Computed values

| Formula | Symmetry | System | Functional | Result |
|---|---|---|---|---|
| TiSiO4 | P2 | +3% shear strain between [100] and [001] | B3LYP | calculated smallest direct gap 6.037 eV |
| In$_5$PAs$_4$ | Cm, #8 | - | DFT-r2SCAN | shortest center-to-vertex distance in the As coordination polyhedron 2.639 Å; distance from arsenic to the furthest atom in its first coordination sphere 2.648 Å |